Benchmark for hexagonal La2O2S

Lattice thermal conductivity at 300 K
- calculated, Boltzmann equation in the hybrid HSE06, by the Boltzmann equation in HSE06: 10.17 W/(m K)
- calculated, PET-OMAD-S+D3(BJ) (machine-learned potential): 8.479 W/(m K)
- calculated, Boltzmann equation in r2SCAN+rVV10: 12.18 W/(m K)
- calculated, DFT-r2SCAN: 11 W/(m K)
- calculated, Boltzmann equation in the hybrid HSE06: 10.2 W/(m K)
- calculated, Slack's formula on r2SCAN's elastic constants: 12 W/(m K)
- calculated, Boltzmann equation in r2SCAN: 10.66 W/(m K)
- calculated, Boltzmann equation in PET-MAD, on a structure that the potential relaxed and DFT didn't, by the Boltzmann equation in a learned potential: 9.27 W/(m K)
- calculated, DFT-PBEsol: 11.41 W/(m K)
- calculated, Boltzmann equation in PBEsol: 11.03 W/(m K)
- calculated, PET-OMat-S+D3(BJ) (machine-learned potential): 10.9 W/(m K)
- measured: 0.05 W/(cm K), or 5 W/(m K) (thermal conductivity, hexagonal, single crystal)

Lattice constant c
- calculated, r2SCAN+rVV10: 6.938 Å
- calculated, vdW-DF2: 7.126 Å
- calculated, DFT-r2SCAN: 6.955 Å
- calculated, r2SCAN+D4: 6.942 Å
- calculated, HSE06+D3: 6.862 Å
- calculated, DFT (LDA): 6.823 Å
- calculated, B3LYP: 7.04 Å
- calculated, DFT-PBE: 6.967 Å
- calculated, r2SCAN+D3: 6.935 Å
- calculated, rev-vdW-DF2: 6.926 Å
- calculated, vdW-DF-cx: 6.89 Å
- calculated, DFT-PBEsol: 6.872 Å
- calculated, DFT-HSE06: 6.926 Å
- calculated, rVV10: 6.998 Å
- measured: 6.941 Å (hexagonal)
- measured: 6.943 Å (A-type rare earth oxide)
- measured: 6.894 Å (La2O3 type)